Within r2SCAN+rVV10, the band of the skeletal bend at C bonded to Co, Ir and O (mixed with the skeletal bend at Co bonded to six C and three Ir; skeletal bend at Ir bonded to C, Co and 9 Ir; the 2nd highest in wavenumber of 3 such; one mode per cell) at the reacting site after the step CoCp(CO)2 → Co(C5H5)(CO)* + CO* on Ir(111) (clean) (1.0 nm² surface cell) (remark: the product may have lower forms) is found to have a proportion of the band due to the named motion of 50 %.
The band of the rock of CH3 bonded to C (mixed with the Mo-N stretch of N bonded to C and Mo; the highest in wavenumber of 4 such; one mode per cell) at the reacting site after the step N-H* + Mo(NtBu)2(NMe2)2 → N-Mo(NtBu)2(NMe2)* + HNMe2 on β-Si3N4(0001) with 6.0 NH2/nm² and 6.0 NH/nm² (1.5 nm² surface cell) was studied in r2SCAN+rVV10 (remark: the product may have lower forms), where its proportion of the band due to the named motion equals 61 %.